Q: What does r²SCAN give for Mg3Cr2O9 (space group Cmcm)?
A: The IR intensity of the strongest mode is 1333 km/mol per formula unit, the ΣI_IR/V (all modes) is 44.45 km/mol per Å³, the fraction of the total IR intensity in the strongest line is 16 % and the highest zone-centre vibrational wavenumber excluding the longitudinal-optical (LO) shift is 1023 1/cm.

Task: estimate the r2SCAN+rVV10 result for Mg2ZnO3 (space group Pnma).
Answer: IR intensity of the strongest mode 718 km/mol per formula unit, ΣI_IR/V (all modes) 65.79 km/mol per Å³, fraction of the total IR intensity in the strongest line 19 % and highest zone-centre vibrational wavenumber excluding the longitudinal-optical (LO) shift 636 1/cm